Simulation summary

formula	symmetry	system	theory	remark	result
Y2ZrPd9	P4/mmm	neutral Pd vacancy (site 2 of 4), 24-atom cell	HSE06	-	density of states within about 0.4 eV of the Fermi energy 0.208 states/eV per atom
TaSi$_2$	P3$_1$12	silicon-site sodium, 1 out of 18	PBEsol	-	density of states within about 0.4 eV of the Fermi energy 0.300 states/eV per atom
AgPdSrSi$_2$	I$\bar{4}$m2	strontium-site zirconium, 1 out of 5	HISS	-	density of states within about 0.4 eV of the Fermi energy 0.293 states/eV per atom
PtCoFe$_{14}$	Pm$\bar{3}$m	-	r2SCAN	-	density of states within about 0.4 eV of the Fermi energy 0.589 states/eV per atom; spin polarisation near the Fermi level -54.41 %; maximum local spin moment 2.887 Bohr magnetons
CuPtBa	P$\bar{6}$m2	neutral antisite platinum on the copper sublattice, periodic cell with 24 atoms	HSE12	-	density of states within about 0.4 eV of the Fermi energy 0.266 states/eV per atom
NbTi$_3$Zr$_3$N$_7$	Cm	nitrogen-site carbon (site 1 of 7), 1 out of 21	r2SCAN+rVV10	-	density of states within about 0.4 eV of the Fermi energy 0.375 states/eV per atom
Si$_7$C$_4$Ge$_3$	P1	neutral vacancy on the silicon sublattice (site 5 of 7), periodic cell with 28 atoms	HSE06	-	density of states within about 0.4 eV of the Fermi energy 0.118 states/eV per atom
GaCu$_4$Ca$_2$Si$_3$	P$\bar{4}$m2	neutral vacancy on the copper sublattice (site 3 of 3), periodic cell with 30 atoms	HISS	-	density of states within about 0.4 eV of the Fermi energy 0.312 states/eV per atom
Ge3C2	I-4m2	In substituting for Ge (site 1 of 4), 8.33% In	r2SCAN	-	density of states within about 0.4 eV of the Fermi energy 0.081 states/eV per atom
V$_5$B$_2$C	I4/mcm	neutral native boron interstitial, periodic cell with 32 atoms	AM05	-	density of states within about 0.4 eV of the Fermi energy 0.418 states/eV per atom
Ga$_2$CuIr$_2$FeHf$_2$	P$\bar{4}$m2	-	HSE06	-	density of states within about 0.4 eV of the Fermi energy 0.289 states/eV per atom; spin polarisation near the Fermi level 15.92 %; maximum local spin moment 1.132 Bohr magnetons
SnAu$_2$Gd$_2$	P4/mbm	tin-site antimony, 1 out of 6	r2SCAN	-	density of states within about 0.4 eV of the Fermi energy 0.478 states/eV per atom; spin polarisation near the Fermi level -3.49 %; net spin magnetisation per cell 86.91 Bohr magnetons; maximum local spin moment 7.120 Bohr magnetons
TaZr$_7$C$_4$N$_4$	Pm	zirconium-site molybdenum (site 3 of 7), 1 out of 21	optB88-vdW	-	density of states within about 0.4 eV of the Fermi energy 0.318 states/eV per atom
Sc$_3$O	R$\bar{3}$c	-	r2SCAN	-	density of states within about 0.4 eV of the Fermi energy 1.022 states/eV per atom
Ni$_2$Pt$_3$Co$_2$Fe	P4mm	-	optB88-vdW	-	density of states within about 0.4 eV of the Fermi energy 1.282 states/eV per atom; spin polarisation near the Fermi level -46.13 %; maximum local spin moment 2.791 Bohr magnetons
Ti4Bi3Sb	R3	-	r2SCAN	-	density of states within about 0.4 eV of the Fermi energy 0.626 states/eV per atom; ΔH$_{mix}$ relative to TiBi (P213) and TiSb (P213) 5.208 meV per atom
WPtAl	I-4m2	Cd substituting for Al (next to 6 Pt and 6 W), 1 in 8	r2SCAN+D3(BJ)-ATM	-	density of states within about 0.4 eV of the Fermi energy 0.465 states/eV per atom
CrSb$_3$S$_8$	R$\bar{3}$m	neutral fluorine interstitial, periodic cell with 24 atoms	r2SCAN+rVV10	-	density of states within about 0.4 eV of the Fermi energy 0.267 states/eV per atom; spin polarisation near the Fermi level -6.24 %; net spin magnetisation per cell 3.1 Bohr magnetons; maximum local spin moment 2.603 Bohr magnetons
Ti$_8$CO$_4$	P$\bar{4}$m2	neutral vacancy on the titanium sublattice (next to 4 O), periodic cell with 26 atoms	r2SCAN	-	density of states within about 0.4 eV of the Fermi energy 0.632 states/eV per atom
CoZnSnO4	Imma	-	r2SCAN	-	density of states within about 0.4 eV of the Fermi energy 0.098 states/eV per atom; spin polarisation near the Fermi level -94.98 %; maximum local spin moment 2.625 Bohr magnetons
Cr$_8$WNb$_3$	P3m1	niobium-site zirconium (next to 12 Cr, 3 Nb and 1 W), 1 out of 9	PBEsol	-	density of states within about 0.4 eV of the Fermi energy 1.169 states/eV per atom
AlPd$_2$	Pnma	palladium-site gallium (site 2 of 2), 1 out of 16	PBEsol	-	density of states within about 0.4 eV of the Fermi energy 0.281 states/eV per atom
Ba5Ge2Bi	I4/mcm	neutral Ge interstitial, 32-atom cell	r2SCAN+SOC	-	density of states within about 0.4 eV of the Fermi energy 0.415 states/eV per atom
Cu3Au-type InNi$_3$	-	indium-site germanium, dopant: Ge, 25%	WC	-	density of states within about 0.4 eV of the Fermi energy 1.084 states/eV per atom; spin polarisation near the Fermi level -20.23 %; net spin magnetisation per cell 2.055 Bohr magnetons; maximum local spin moment 0.192 Bohr magnetons
CoTiSi	P$\bar{6}$2m	titanium-site manganese, dopant: Mn, 16.7%	PBEsol	-	density of states within about 0.4 eV of the Fermi energy 0.749 states/eV per atom; spin polarisation near the Fermi level -2.43 %; net spin magnetisation per cell 3.029 Bohr magnetons; maximum local spin moment 2.297 Bohr magnetons
BiZn$_3$Pd$_{12}$	P4/mmm	zinc-site aluminum (site 2 of 2), 1 out of 6	r2SCAN+SOC	-	density of states within about 0.4 eV of the Fermi energy 0.718 states/eV per atom
Al$_4$Cu$_3$AgLa$_2$	P$\bar{4}$m2	neutral antisite lanthanum on the aluminum sublattice (site 1 of 3), periodic cell with 30 atoms	r2SCAN	-	density of states within about 0.4 eV of the Fermi energy 0.574 states/eV per atom
GaAlAu$_6$Sr$_4$	Fmm2	-	HSE12s	-	density of states within about 0.4 eV of the Fermi energy 0.473 states/eV per atom
MnZn$_2$AgS$_4$	I$\bar{4}$2m	zinc-site indium, 1 out of 8	PBEsol	-	density of states within about 0.4 eV of the Fermi energy 0.268 states/eV per atom; spin polarisation near the Fermi level 99.36 %; net spin magnetisation per cell 17 Bohr magnetons; maximum local spin moment 3.685 Bohr magnetons
In$_5$Pt	I4/mcm	-	r2SCAN	-	density of states within about 0.4 eV of the Fermi energy 0.251 states/eV per atom
RuUSi	Pnma	-	LDA	doubtful: the cells may be in different spin or electronic states, so their differences needn't come from the stated change	density of states within about 0.4 eV of the Fermi energy 1.535 states/eV per atom
Hf2Ge	I4/mcm	Zr substituting for Hf, 1 in 16	MS2	-	density of states within about 0.4 eV of the Fermi energy 0.443 states/eV per atom